DFT results

Crystal	Space group	System	Theory	Result
Zr4BN2	P21/m, No. 11	-	r2SCAN meta-GGA	a 3.325 Å; unit-cell parameter b 11.18 Å; c-axis lattice parameter 5.620 Å
SrLa5In4	P4/mmm, No. 123	-	r2SCAN meta-GGA	a 3.955 Å; c-axis lattice parameter 22.08 Å
Ga2Al3N5	Imm2, No. 44	-	r2SCAN meta-GGA	a 3.128 Å; unit-cell parameter b 15.64 Å; c-axis lattice parameter 4.414 Å
PbSn3Te4	Cmmm, No. 65	-	r2SCAN meta-GGA	a 9.078 Å; unit-cell parameter b 12.82 Å; c-axis lattice parameter 4.533 Å
Y2TaPt4Ge3	C222, No. 21	indium at the germanium position (5-fold site), substituted fraction x = 1/9	DFT (PBEsol)	a 5.847 Å; unit-cell parameter b 5.823 Å; c-axis lattice parameter 10.95 Å; avg. dopant–NN distance (5 neighbors) 2.653 Å; atomic volume change ΔΩ/Ω0 1.428 %
MgCu2SiS3Se	Cm	-	HSE06 hybrid DFT	a 7.757 Å; unit-cell parameter b 7.726 Å; c-axis lattice parameter 6.487 Å; mass per unit volume 3.751 g/cm^3; average nearest-neighbor distance 2.241 Å; average distance from Si to its 4 nearest neighbors 2.173 Å
W2V2S5Te3	P3m1, No. 156	niobium at the tungsten position (next to 6 Te), substituted fraction x = 1/6	r²SCAN+D3(BJ)	a 3.306 Å; c-axis lattice parameter 25.92 Å; avg. dopant–NN distance (6 neighbors) 2.739 Å; atomic volume change ΔΩ/Ω0 0.247 %
ScInAl2N4	R-3m, No. 166	oxygen at the nitrogen position (site 1 of 5), 12.5% O substitution	r2SCAN meta-GGA	a 3.042 Å; c-axis lattice parameter 62.17 Å; avg. dopant–NN distance (6 neighbors) 2.474 Å; atomic volume change ΔΩ/Ω0 2.587 %